Simulation summary

BaGeF4 [P4/nmm]; r2SCAN; computed band gap: 4.52 eV
RbPt4Sb2 [Cmmm]; r2SCAN+rVV10; density: 11.34 g/cm³; energy above competing phases: 15 meV/atom; cohesive energy: 4.78 eV/atom; states at Fermi level: 0.39 per eV per atom
LaAgPb [P6_3mc]; PBE; density: 8.97 g/cm³; energy above competing phases: -70 meV/atom; cohesive energy: 3.74 eV/atom; states at Fermi level: 0.11 per eV per atom
CsNb2I7 [Fdd2]; r2SCAN+rVV10; largest atomic moment: 0.64 μB; magnetisation: 0.00 T; lead of parallel spins over the best other order: -4 meV per magnetic atom
ZrMnFe [P-3m1]; r2SCAN (remark: the magnetic order is undecided); net moment: 1.03 μB per atom
Cs5Co3O8 [I-4]; r2SCAN+U; density: 4.75 g/cm³; energy above competing phases: 86 meV/atom
Gd3BiO4I4 [Amm2]; r2SCAN+rVV10; density: 7.17 g/cm³; energy above competing phases: 5 meV/atom; cohesive energy: 5.24 eV/atom
AcCuP [P6_3/mmc]; r2SCAN; density: 8.18 g/cm³; energy above competing phases: 141 meV/atom; cohesive energy: 4.63 eV/atom; states at Fermi level: 0.49 per eV per atom
NaSbSe2 [P-1]; r2SCANh; net moment: 0.00 μB per atom
TaV2B6 [P6/mmm]; r2SCAN; volume: 8.2 Å³ per atom
NaIn2PS2 [I-4m2], compare: mixture; PBE against the same mixture; energy in PBE above the mixture of its competing phases: 19 meV per atom
Nb2RhC [P63/mmc]; r2SCAN; volume: 13.9 Å³ per atom
TiTa4N5 [R-3m]; r2SCAN; volume: 10.5 Å³ per atom
Cd3GaSb3 [P4_2/ncm]; r2SCAN+rVV10; volume: 30.0 Å³ per atom
MnFe2S4 [C2]; r2SCAN; largest atomic moment: 3.99 μB; magnetisation: 0.00 T
Ba4FeO5 [Immm]; r2SCAN+U; largest atomic moment: 3.40 μB; magnetisation: 0.00 T; lead of parallel spins over the best other order: -75 meV per magnetic atom